Calculations on the reaction of Si(NH2)2F-NHSiH3 (SiN cluster model) with liquid water to break the Si-N bond (4 further explicit waters, in pure water, associative path) with ωB97M-V/C-PCM//B3LYP-D4 (remark: this method missed its lab check; in ωB97M-V/SMD it lies below a neighboring minimum, so is no barrier from that side) yield a TS2 free energy referenced to the free reactants (H-transfer step, T = 25 °C) of 59.4 kJ/mol, a Gibbs free energy of TS3 (2 H transfers) relative to the separated reactants at 25 °C of 57.0 kJ/mol and a relative Gibbs energy of TS5 (H transfer, 25 °C, separated reactants = 0) of 34.2 kJ/mol.
Calculations on the reaction in which water breaks the Si-Cl bond of aqueous SiCl2(OH)-Cl (3 further explicit waters, in pure water, associative path) with r2SCAN-D4/SMD//B3LYP-D4 (remark: this method missed its lab check; in ωB97M-V/SMD it lies below a neighboring minimum, so is no barrier from that side) yield a TS2 free energy referenced to the free reactants (H-transfer step, T = 25 °C) of 6.5 kJ/mol.
With r2SCAN-D4/SMD//B3LYP-D4, we obtain for the aqueous cleavage of the Si-O bond of Si(OH)3-OSiH3 (a cluster model of SiO2) by HF (4 further explicit waters, etchant at 1 mol/L, associative path) (remark: this method missed its lab check; in ωB97M-V/SMD it lies below a neighboring minimum, so is no barrier from that side) a TS2 free energy referenced to the free reactants (H-transfer step, T = 25 °C) of 33.6 kJ/mol and a G(TS3, Si-O breaking) − ΣG(isolated reactants) at 25 °C of 38.3 kJ/mol.
With r2SCAN-D4/SMD//B3LYP-D4, we obtain for the combined attack of H3PO4 and H3O⁺ on a Si(OSiH3)2F-OSiH3 cluster representing SiO2 with Si–O bond rupture in aqueous medium (3 further explicit waters, etchant at 1 mol/L, its parts already together, associative path) (remark: this method missed its lab check; in ωB97M-V/SMD it lies below a neighboring minimum, so is no barrier from that side) a TS2 free energy referenced to the free reactants (H-transfer step, T = 25 °C) of 49.3 kJ/mol.
With ωB97M-V/SMD//B3LYP-D4, we obtain for the oxidation of the Ga–P bond in the GaP cluster model GaCl2(H2O)-PH2 by H2O2 in aqueous solution (3 further explicit waters, etchant at 1 mol/L, multistep oxidation) (remark: this method missed its lab check; in ωB97M-V/SMD it lies below a neighboring minimum, so is no barrier from that side; includes the metal's uptake of water; the metal may hold too few waters) a TS2 free energy referenced to the free reactants (H-transfer step, T = 25 °C) of -315.4 kJ/mol.
Calculations on the hydrolysis of the Si–F bond in SiH2(SiH3)–F (a cluster model of halogen-etched silicon) in aqueous solution (3 further explicit waters, in pure water, associative path) with ωB97M-V/SMD//B3LYP-D4 (remark: this method missed its lab check; in ωB97M-V/SMD it lies below a neighboring minimum, so is no barrier from that side) yield a Gibbs free energy change from the isolated reactants to the second transition state (involving 2 H transfers) at 25 °C of 62.1 kJ/mol and a ΔG‡(TS3) relative to separated reactants (Si–F scission + 2 H transfers, 25 °C) of 64.5 kJ/mol.
Calculations on Si–O bond cleavage in Si(OH)2F-OSi(OH)3 (a cluster model of SiO2) by aqueous NH2OH attacking through its O atom (3 further explicit waters, etchant at 1 mol/L, associative path) with PBE0-D3(BJ)/SMD//B3LYP-D4 (remark: this method missed its lab check; in ωB97M-V/SMD it lies below a neighboring minimum, so is no barrier from that side) yield a Gibbs free energy change from the isolated reactants to the second transition state (involving 3 H transfers) at 25 °C of 64.5 kJ/mol.
Calculations on Si–O bond cleavage in SiH(OH)2–OSiH3 (HSQ cluster model) by HF in aqueous solution (3 further explicit waters, etchant at 1 mol/L, associative path) with DLPNO-CCSD(T)/CBS//B3LYP-D4 plus ωB97M-V/SMD solvation (remark: this method missed its lab check; in ωB97M-V/SMD it lies below a neighboring minimum, so is no barrier from that side) yield a TS2 free energy referenced to the free reactants (H-transfer step, T = 25 °C) of 47.9 kJ/mol and a G(TS3, Si-O breaking) − ΣG(isolated reactants) at 25 °C of 34.9 kJ/mol.
With r2SCAN-D4/SMD//B3LYP-D4, we obtain for the aqueous cleavage of the Ge-O bond of GeH(GeH3)2-OH (a cluster model of germanium) by F⁻ (3 further explicit waters, etchant at 1 mol/L, associative path) (remark: this method missed its lab check; in ωB97M-V/SMD it lies below a neighboring minimum, so is no barrier from that side) a TS2 free energy referenced to the free reactants (H-transfer step, T = 25 °C) of 64.4 kJ/mol.
With LC-ωPBE-D3(BJ)/SMD//B3LYP-D4, we obtain for the Si(SiH3)2(OH)-SiH3 + HO2⁻ reaction in water (Si–Si bond oxidation, silicon cluster model) (1 further explicit water, etchant at 1 mol/L, multistep oxidation) (remark: this method missed its lab check; the vibrations don't confirm a saddle; with so few waters the separated reactants lie too high, so the etchant seems too reactive) a second transition-state free energy at 25 °C for silicon–oxygen bond formation with hydrogen transfer and cleavage of the Si–Si and O–O bonds, referenced to infinitely separated reactants of 21.8 kJ/mol.
Calculations on Si-Ge bond breaking by HF2⁻(aq) in SiGe modeled as a SiH(GeH3)2-GeH3 cluster (3 further explicit waters, etchant at 1 mol/L, associative path) with PBE0-D3(BJ)/SMD//B3LYP-D4 (remark: this method missed its lab check; no saddle was found, so a constrained structure stands in for it) yield a Gibbs energy of the Si–Ge cleavage transition state (TS2) at 25 °C measured from the reactants at infinite separation of 103.7 kJ/mol.
With ωB97M-V/C-PCM//B3LYP-D4, we obtain for the oxidation of the Si–H bond in the silicon cluster model Si(SiH3)2(OH)–H by aqueous H2O2 (3 further explicit waters, etchant at 1 mol/L, multistep oxidation) (remark: this method missed its lab check; probably too high, as this functional overestimates saddles with a long O-O bond) a Gibbs energy of the second transition state relative to the separated reactants (H-O forms, Si-H breaks, O-O breaks and 2 H transfers, 25 °C) of 129.7 kJ/mol.